r2SCAN with HSE06 band edges gives a H interstitial defect in BaZnPF in P4/nmm, tetragonal a transition level above valence band (+1/0) of 1.21 eV and a transition level below conduction band (+1/0) of 0.01 eV.
HSE06 gives a Se-site vacancy in Zn8Se7S in F-43m, cubic (crystallographic site 4a located at 0, 0, 0) (remark: further charges may be stable) a transition level above valence band (+2/0) of 1.44 eV and a transition level below conduction band (+2/0) of 1.02 eV.
r2SCAN with HSE06 band edges gives a vanadium-on-Cu substitution in AgCu2PS4 in Pmn2_1, orthorhombic a unpaired electrons (charge +2) of 2, a unpaired electrons (charge +1) of 3, a unpaired electrons (charge 0) of 2, a unpaired electrons (charge -2) of 0.00 and a unpaired electrons (charge -3) of 1.
r²SCAN predicts that an Y3Zn9Al2(100) slab in Immm, orthorhombic (top layer Y3Zn9Al2, then Y3Zn9Al2) has a surface energy of 1.4 J/m2.
r²SCAN predicts that a delafossite AgScO2(01-15) slab (top layer half a plane of Ag, then O) has a surface energy of 1.1 J/m2.
HSE06 predicts that a random alloy of Hg0.629Zn0.371Te in F-43m has a calculated band gap of 0.7 eV.
r²SCAN gives the (10-10) surface of SnB2O3F2 in P31m (ending in half a plane of SnO over BF) an outer atoms move out from slab middle (Sn) of -0.28 Å and an outer atoms move out from slab middle (O) of -0.77 Å.
r²SCAN gives the (211) surface of LuCu2O4 in I41/a (ending in LuO2 over Cu3O2 and, on the other side, ending in O over Cu) a mean surface energy of 1.44 J/m² and a mean tensile surface stress averaged over directions of 2.2 N/m.
r2SCAN+rVV10 predicts that a ZnSnSbP(010) slab in Cc, monoclinic (top layer SnSb, then P, from the bulk band edges) has an electron affinity of 4.2 eV.
DD-RSH-CAM gives a Nb-on-Zr substitution in lakargiite (CaZrO3) a zero phonon line (hole capture at charge 0) of 5.00 eV, a relaxation energy (hole capture at charge 0) of 1.17 eV, a mean phonon energy (hole capture at charge 0) of 85 meV, a lower bound on the Huang Rhys factor (hole capture at charge 0) of 13.6, a classical barrier to nonradiative capture (hole capture at charge 0) of 3.16 eV and an emission peak if radiative (hole capture at charge 0) of 3.84 eV.
HSE06 predicts that a random alloy of Ba5Nb0.5Ta3.5O15 in P-3m1, trigonal has a calculated band gap of 4.4 eV.
r2SCAN+rVV10 with HSE06 band edges gives a S-on-O substitution in C6H6N4O3Pb in P-1, triclinic (2i site, fractional coordinates 0.19, 0.34, 0.51, in equilibrium with the competing phases the host would decompose into) (remark: further charges may be stable) a formation energy with Fermi level at valence band top (charge +1) of 0.86 eV and a formation energy with Fermi level at valence band top (charge 0) of 1.57 eV.
r2SCAN with HSE06 band edges gives a Cl-on-O substitution in Pr2O2Te in I4/mmm, tetragonal (defect formation energy minimized over growth conditions) a formation energy with Fermi level in mid gap of 1.24 eV.
r2SCAN+rVV10 gives a zinc-blende MgSe(110) slab in F-43m, cubic (top layer MgSe, then MgSe, from the bulk band edges) an electron affinity of 3.3 eV.
HSE06 predicts that a Mg3VO4(241) slab in Cmmm, orthorhombic (top layer Mg3VO4, then Mg3VO4, from the bulk band edges) has an electron affinity of 1.1 eV.
r2SCAN+rVV10 gives a Ba4WN4Cl2(101) slab in P2_1/m, monoclinic (top layer Cl (out of BaCl), then half a plane of Ba, Ba (out of BaCl) and BaN2Cl) an empty surface states below conduction bottom of 0.54 eV and a tensile surface stress averaged over directions of 0.5 N/m.